Simulation summary

tetragonal VCuAl₂ (P4/mmm, No. 123)
functional: LDA (VWN)
calculated band gap: 0.00 eV

monoclinic Ca₂Sn₃PbTe₆ (C2, No. 5)
functional: DFT (r2SCAN)
remark: doubtful
hole mass (harmonic mean over directions): 0.123 m_e